Compound, Space group, Theory, Remark, PdPt6–PdFe6 mixing energy (C2/m endmembers as reference) [meV atom⁻¹]
PdFe4Pt2, Cm, r²SCAN, doubtful: it includes the strain energy of another functional's geometry, -168.3